Computed values

[DFT-HSE06] W₂Co₃Al (space group P4/mmm): theoretical band gap = 0.00 eV
[DFT-PBEsol] TaAg₃ (space group Fm3̄m): theoretical band gap = 0.00 eV
[MACE-MPA-0 (machine-learned potential)] ordered Ba₀.₅Ca₀.₅YO₄ (space group Cm): shear modulus (Hill average) = 25.00 GPa, Young's modulus (Hill average) = 66.71 GPa, Poisson's ratio (Hill average) = 0.334, longitudinal speed of sound in a polycrystal = 4.832 km/s, transverse speed of sound in a polycrystal = 2.412 km/s, elastic Debye temperature = 322.7 K
[DFT-r2SCAN] MgHg₂Te₃ (space group P3̄m1): density of states within about 0.2 eV of the Fermi level = 0.522 states/eV per atom